DFT results

Nb8Ni2SnSi in P422
functional: r²SCAN
density of states within about 0.4 eV of the Fermi level: 0.799 states/eV per atom

Au5Cu3Sn8 in C2/m, monoclinic, -0.75% biaxial strain in the (001) plane
functional: r²SCAN
density of states within about 0.4 eV of the Fermi level: 0.332 states/eV per atom
energy relative to the unstrained cell: 0.984 meV/atom
mean in-plane stress, positive in tension: -0.970 GPa

Pt2Ni6GeSi7 in Pm, at 5 GPa
functional: GGA-PBEsol
density of states within about 0.4 eV of the Fermi level: 0.293 states/eV per atom

ZrHfMo4N6 in P-3m1, trigonal, -3% uniaxial strain along [0001]
functional: DFT-LDA
density of states within about 0.4 eV of the Fermi level: 0.351 states/eV per atom

TaNbW2Se8 in Pmm2, orthorhombic, -3.6% biaxial strain in the (010) plane
functional: PBE+D3(BJ)
density of states within about 0.4 eV of the Fermi level: 0.430 states/eV per atom
energy relative to the unstrained cell: 39.06 meV/atom
mean in-plane stress, positive in tension: -8.737 GPa

NbW3S2Se6 in Cm, monoclinic
functional: optB86b-vdW
remark: doubtful: the average over energy may be far from the value at the Fermi level itself, and can even change the other way
density of states within about 0.4 eV of the Fermi level: 0.271 states/eV per atom

RuCo3Si8 in Cmmm, orthorhombic, at 2.5 GPa
functional: GGA-PBEsol
density of states within about 0.4 eV of the Fermi level: 0.407 states/eV per atom

TlTi5Se8 in C2/m, monoclinic, at 3 GPa
functional: GGA-PBE
density of states within about 0.4 eV of the Fermi level: 0.674 states/eV per atom

HfZr3Si8 in Amm2, orthorhombic
functional: optB88-vdW
density of states within about 0.4 eV of the Fermi level: 0.251 states/eV per atom

CoCuAl in Pm
functional: GGA-PBE
density of states within about 0.4 eV of the Fermi level: 0.830 states/eV per atom
spin polarisation near the Fermi level: -41.54 %
largest spin moment on one atom: 1.050 μB

RuCo2PtSi8 in R3m, -3% biaxial strain in the (0001) plane
functional: GGA-PBE
density of states within about 0.4 eV of the Fermi level: 0.314 states/eV per atom
energy relative to the unstrained cell: 13.02 meV/atom
mean in-plane stress, positive in tension: -4.745 GPa

MnPt3 in P4/mmm
functional: GGA-PBE
remark: not the ground state
density of states within about 0.4 eV of the Fermi level: 0.877 states/eV per atom
largest spin moment on one atom: 3.734 μB
lab value: MnPt3 (Cu3Au type, Pm-3m): ordered moment 3.64 μB (for Mn)

NbW2MoS5Te3 in Pm, monoclinic, -3% biaxial strain in the (001) plane
functional: DFT-LDA
density of states within about 0.4 eV of the Fermi level: 0.345 states/eV per atom
energy relative to the unstrained cell: 23.28 meV/atom
mean in-plane stress, positive in tension: -6.869 GPa

pyrite iridium oxide
functional: r²SCAN+D3(BJ)
density of states within about 0.4 eV of the Fermi level: 0.612 states/eV per atom
energy relative to the rutile structure: 75.51 meV/atom

W3MoTe8 in Pm, monoclinic, +2.25% shear strain between [001] and [100]
functional: PBE+D3(BJ)
density of states within about 0.4 eV of the Fermi level: 0.318 states/eV per atom
energy relative to the unstrained cell: 0.498 meV/atom
shear stress: -0.076 GPa

TiCoSi in Pnma
functional: rSCAN
density of states within about 0.4 eV of the Fermi level: 0.749 states/eV per atom

WMoAl10 in P312, trigonal, at 12 GPa
functional: r²SCAN
density of states within about 0.4 eV of the Fermi level: 0.154 states/eV per atom

V4Co7Ge6 in Im-3m, cubic
functional: GGA-PBE
density of states within about 0.4 eV of the Fermi level: 1.012 states/eV per atom
spin polarisation near the Fermi level: 38.97 %
largest spin moment on one atom: 0.819 μB

Al2NAs in Cm, on the lattice of Ga2NAs
functional: WC
density of states within about 0.4 eV of the Fermi level: 0.054 states/eV per atom

Ta2VNb3C6 in C2/m, monoclinic
functional: rSCAN
density of states within about 0.4 eV of the Fermi level: 0.370 states/eV per atom

Ti3Ta3C4N2 in P4mm, tetragonal, +3.6% shear strain between [110] and [001]
functional: GGA-PBEsol
density of states within about 0.4 eV of the Fermi level: 0.358 states/eV per atom

NbW3Se8 in Imm2, +2% biaxial strain in the (010) plane
functional: GFN1-xTB (tight binding)
density of states within about 0.4 eV of the Fermi level: 0.305 states/eV per atom
energy relative to the unstrained cell: 8.086 meV/atom
mean in-plane stress, positive in tension: 3.284 GPa

In2AuSb3 in Cm, monoclinic, Imm2 order
functional: GGA-PBEsol
density of states within about 0.4 eV of the Fermi level: 0.477 states/eV per atom

Mg10GeBi in C2, monoclinic, at 4.5 GPa
functional: PBE+D3(BJ)
density of states within about 0.4 eV of the Fermi level: 0.425 states/eV per atom

Hf2TaSiO8 in P-4m2, tetragonal, at 1.5 GPa
functional: GGA-PBE
density of states within about 0.4 eV of the Fermi level: 0.212 states/eV per atom

WMoN2 in Imm2, orthorhombic, -2.4% uniaxial strain along [010]
functional: GGA-PBEsol
density of states within about 0.4 eV of the Fermi level: 0.530 states/eV per atom

ZrN (zirconium nitride) in P6_3/mmc, hexagonal, started as wurtzite
functional: GGA-PBE
density of states within about 0.4 eV of the Fermi level: 0.417 states/eV per atom

Hf3NbO8 in P-4m2, tetragonal
functional: WC
remark: doubtful
density of states within about 0.4 eV of the Fermi level: 0.259 states/eV per atom

RuV2NbO8 in Cm, monoclinic, +1.5% uniaxial strain along [001]
functional: GGA-PBEsol
density of states within about 0.4 eV of the Fermi level: 0.355 states/eV per atom
spin polarisation near the Fermi level: 39.98 %
largest spin moment on one atom: 0.728 μB
energy relative to the unstrained cell: 1.266 meV/atom
uniaxial stress, positive in tension: 2.495 GPa

FeNiO2 in C2/m, monoclinic, +1% biaxial strain in the (100) plane
functional: GGA-PBE
remark: doubtful
density of states within about 0.4 eV of the Fermi level: 0.725 states/eV per atom

1T'-molybdenum ditelluride, +3% biaxial strain in the (001) plane
functional: PBE+D3(BJ)
density of states within about 0.4 eV of the Fermi level: 0.401 states/eV per atom
energy relative to the unstrained cell: 20.47 meV/atom
mean in-plane stress, positive in tension: 4.453 GPa

PtNi5 in Cmmm, no spin
functional: TPSS
remark: doubtful: the average over energy may be far from the value at the Fermi level itself, and can even change the other way
density of states within about 0.4 eV of the Fermi level: 2.012 states/eV per atom